DFT results

When the (0 0 1) surface of VSnS4 (P21/c) (d_slab = 12.4 Å) is calculated with HSE12, the net spin moment is 0.2 μB per atom.
When NaFeO6I (P312) is calculated with LDA+U, the net spin moment is 0.2 μB per atom.
When the (1 1 0) surface of Fe5Pt2PdNi2 (Pmmm) (d_slab = 6.4 Å) is calculated with GGA-PBEsol, the net spin moment is 1.7 μB per atom.
We ran mBEEF on NiCo3B2 (Fmm2) and found that its net spin moment is 0.7 μB per atom.
We ran LDA (VWN) on the (1 0 1) surface of Rh2CoAl3 (P4/mmm) (d_slab = 11.1 Å) and found that its net spin moment is 0.0 μB per atom.
We ran TASK on the (11-20) surface of UHg2 (P6/mmm) (12.7 Å film) and found that its net spin moment is 1.4 μB per atom.
We ran GGA-PBEsol on the (11-20) surface of KCrS2 (potassium chromium disulfide) (P-3m1) (d_slab = 5.4 Å) and found that its net spin moment is 0.5 μB per atom.
We ran HSEsol on WFePt2 (P4/mmm) and found that its net spin moment is 0.9 μB per atom.
When the (0001) surface of Ru2Co5 (R-3m) (14.2 Å film) is calculated with r2SCAN+rVV10, the net spin moment is 1.5 μB per atom.
We ran r²SCAN on BaSrNiO4 (Cmcm) (remark: doubtful: the cells may be in different spin or electronic states, so their differences needn't come from the stated change) and found that its net spin moment is 0.0 μB per atom.
We ran GGA-PBEsol on the (1 0 0) surface of FePt2Ni6 (C2/m) (d_slab = 7.7 Å) and found that its net spin moment is 0.9 μB per atom.
We ran GGA-PBEsol on Ni4Cu2Ag (Amm2) and found that its net spin moment is 0.3 μB per atom.
When a film with its surfaces parallel to the (0001) planes of VSn2 (~7 Å thick, outermost Sn replaced by Pb) is calculated with HSE, the net spin moment is 1.1 μB per atom.
We ran HSE on the (1 0 0) surface of TbNi2B2C (I4/mmm) (d_slab = 7.0 Å) and found that its net spin moment is 1.0 μB per atom.
We ran HSE on a film with its surfaces parallel to the (100) planes of CoPt2Ni (approximately 9 Å in thickness, {110}-oriented with respect to the parent tetragonal axes) and found that its net spin moment is 1.0 μB per atom.
We ran rev-vdW-DF2 on Cr3W3B8 (P-1) and found that its net spin moment is 0.0 μB per atom.
We ran r²SCAN on the (1 0 0) surface of USiS (P4/nmm) (d_slab = 3.7 Å) and found that its net spin moment is 0.9 μB per atom.
We ran PBEsol+U+SOC on PrRh2Si2 (I4/mmm) and found that its net spin moment is 0.4 μB per atom.
When a film with its surfaces parallel to the (10-11) planes of CoPt4 (t_film ≈ 7 Å, surface ∥ parent {733}_cubic) is calculated with HSE, the net spin moment is 0.9 μB per atom.
We ran HSE on the (10-10) surface of CoNiGe (P-62m) (d_slab = 22.8 Å) and found that its net spin moment is 0.5 μB per atom.
We ran GGA-PBEsol on the (11-20) surface of CoPd2Ni4 (R3m) (d_slab = 6.4 Å) and found that its net spin moment is 0.8 μB per atom.
We ran r²SCAN on YMnFeGe2 (I-4m2) and found that its net spin moment is 1.2 μB per atom.
We ran HSE on VNbO4 (Pbcn) and found that its net spin moment is 0.3 μB per atom.
When V2Fe3Al (P4/mmm) is calculated with r²SCAN, the net spin moment is 0.2 μB per atom.